Calculated properties

We ran DFT-r2SCAN on Pb3Zn17S17 (P3m1) and found that its density is 4.90 g/cm3, its energy above the convex hull of competing phases is 27 meV atom⁻¹, its cohesive energy is 3.14 eV atom⁻¹ and its density of states at the Fermi energy is 0.04 per eV per atom.

We ran DFT-r2SCAN on MgInPb₂ (P4/mmm, tetragonal) and found that its density is 8.40 g/cm3, its cohesive energy is 2.44 eV atom⁻¹ and its density of states at the Fermi energy is 0.428 per eV per atom.

We ran DFT-r2SCAN on Y₃Ni (Pnma, orthorhombic) and found that its density is 5.07 g/cm3, its energy above the convex hull of competing phases is -11 meV atom⁻¹, its cohesive energy is 4.46 eV atom⁻¹ and its density of states at the Fermi energy is 0.94 per eV per atom.

When rhombohedral rubidium germanium triiodide (R3m, rhombohedral) is calculated with r2SCAN+rVV10, the density is 4.34 g/cm3, the energy above the convex hull of competing phases is 33 meV atom⁻¹ and the cohesive energy is 2.71 eV atom⁻¹.

We ran r2SCAN+rVV10 on BaPbF₆ (barium hexafluoroplumbate(IV)) (P1̄, triclinic) and found that its density is 6.44 g/cm3 and its cohesive energy is 4.32 eV atom⁻¹.

When NdSbO4 (P21/c) is calculated with DFT-r2SCAN, the density is 6.85 g/cm3 and the energy above the convex hull of competing phases is -58 meV atom⁻¹.

When BaPd₂P₂ (I4/mmm, tetragonal) is calculated with r2SCAN+rVV10, the density is 7.31 g/cm3, the energy above the convex hull of competing phases is 63 meV atom⁻¹, the cohesive energy is 4.48 eV atom⁻¹ and the density of states at the Fermi energy is 0.38 per eV per atom.

We ran DFT-r2SCAN on Cd₂ScTaO₆ (P2₁/c, monoclinic) and found that its density is 7.59 g/cm3, its energy above the convex hull of competing phases is -4 meV atom⁻¹ and its cohesive energy is 5.71 eV atom⁻¹.